FeCuB2 (space group #44); HISS (remark: doubtful: a missing or small moment may come from starting with too little spin, or none); D(E) averaged from about 0.2 eV below to about 0.2 eV above EF: 0.243 states/eV per atom; average vF: 5.960 10⁵ m/s
WRu2Ni (space group #123), -2% [001] uniaxial strain; WC; D(E) averaged from about 0.2 eV below to about 0.2 eV above EF: 0.586 states/eV per atom; average vF: 4.582 10⁵ m/s
ordered Zr0.5Ti0.5Te2 (space group #10), -3% [001] uniaxial strain; r2SCAN+D3(BJ) (remark: doubtful); D(E) averaged from about 0.2 eV below to about 0.2 eV above EF: 0.305 states/eV per atom
LuC8 (space group #191); N12-SX; D(E) averaged from about 0.2 eV below to about 0.2 eV above EF: 0.147 states/eV per atom
Fe3Al2Pb (space group P-6m2); PBEsol+SOC; D(E) averaged from about 0.2 eV below to about 0.2 eV above EF: 0.453 states/eV per atom; largest single-site spin moment (m_max): 1.924 μB; magnitude of the largest atomic orbital magnetic moment: 0.070 μB
W3Cu2 (space group I4/mmm); HSE12s+SOC; D(E) averaged from about 0.2 eV below to about 0.2 eV above EF: 0.514 states/eV per atom
Ti2TaSb (space group P4/mmm); r²SCAN; D(E) averaged from about 0.2 eV below to about 0.2 eV above EF: 0.700 states/eV per atom; average vF: 3.519 10⁵ m/s; intraband plasma frequency ωp (isotropic average): 3.855 eV; ωp (basal plane): 3.638 eV; ħω_p,c: 4.257 eV; mean ρ0 × λ over crystal directions: 13.54 10⁻¹⁶ Ω m²
Pt8Cu (space group #139); HSE; D(E) averaged from about 0.2 eV below to about 0.2 eV above EF: 0.689 states/eV per atom
MoS3 (space group #74), (001) biaxial strain, ε = +1%; r2SCAN-L; D(E) averaged from about 0.2 eV below to about 0.2 eV above EF: 0.685 states/eV per atom
IrAgCu2 (space group #123), at 5 GPa; GGA-PBEsol; D(E) averaged from about 0.2 eV below to about 0.2 eV above EF: 0.895 states/eV per atom; average vF: 3.517 10⁵ m/s
Ni2Ge (space group #194), +1% biaxial strain parallel to (11-20), zero out-of-plane strain; HSE; D(E) averaged from about 0.2 eV below to about 0.2 eV above EF: 0.423 states/eV per atom; E_strained − E_unstrained: 2.808 meV/atom; average in-plane stress (tensile positive): 3.842 GPa
MgCd2Sb2 (space group #164), at the lattice parameters of MgCd2As2; GGA-PBEsol; D(E) averaged from about 0.2 eV below to about 0.2 eV above EF: 0.217 states/eV per atom
ZrTa2Ga4 (space group I4/mmm); HSE; D(E) averaged from about 0.2 eV below to about 0.2 eV above EF: 0.164 states/eV per atom
AlZr3 (space group #25); HSE; D(E) averaged from about 0.2 eV below to about 0.2 eV above EF: 0.762 states/eV per atom; average vF: 2.820 10⁵ m/s
Mg2PtAg (space group #123); HSE; D(E) averaged from about 0.2 eV below to about 0.2 eV above EF: 0.285 states/eV per atom; average vF: 10.17 10⁵ m/s
CsRbAuF6 (space group #8), (010) biaxial strain, ε = +3%; r2SCAN+SOC (remark: doubtful: the average over energy may be far from the value at the Fermi level itself, and can even change the other way); D(E) averaged from about 0.2 eV below to about 0.2 eV above EF: 0.604 states/eV per atom
Ti2O (space group #58); SCAN+rVV10; D(E) averaged from about 0.2 eV below to about 0.2 eV above EF: 0.339 states/eV per atom
YHfCu4 (space group #123); HSE; D(E) averaged from about 0.2 eV below to about 0.2 eV above EF: 0.329 states/eV per atom
Ta3NbW2Ag2 (space group Pmm2), on the lattice of Ta3NbW2Ru2; r2SCAN+rVV10; D(E) averaged from about 0.2 eV below to about 0.2 eV above EF: 0.802 states/eV per atom
Hf2VMo2 (space group #166), +3.6% strain along [11-20], no Poisson relaxation; vdW-DF3-opt2; D(E) averaged from about 0.2 eV below to about 0.2 eV above EF: 1.135 states/eV per atom
PdAu2 (space group C2/m); r2SCAN+SOC; D(E) averaged from about 0.2 eV below to about 0.2 eV above EF: 0.337 states/eV per atom
SrNiSiN (space group #129); HSE; D(E) averaged from about 0.2 eV below to about 0.2 eV above EF: 0.174 states/eV per atom
ScYInGa (space group P4mm); r²SCAN; D(E) averaged from about 0.2 eV below to about 0.2 eV above EF: 0.503 states/eV per atom; average vF: 4.177 10⁵ m/s; intraband plasma frequency ωp (isotropic average): 3.851 eV; ωp (basal plane): 3.915 eV; ħω_p,c: 3.719 eV; mean ρ0 × λ over crystal directions: 18.31 10⁻¹⁶ Ω m²
Sr2HfAlO6 (space group Fm-3m); WC; D(E) averaged from about 0.2 eV below to about 0.2 eV above EF: 0.473 states/eV per atom